Calculated properties

Ti3RuO8 (space group #71) | r2SCAN+DMFT at 600 K | magnetic ions' share of the states at the poorer edge of the gap by DMFT, taken as 0 if there is no gap or a wide band sets it: 75 % | quasiparticle weight by DMFT: 0.00
HfTi5N4 (space group #12) | PBEsol+DMFT at 600 K with a fixed double counting | magnetic ions' share of the states at the poorer edge of the gap by DMFT, taken as 0 if there is no gap or a wide band sets it: 0.00 %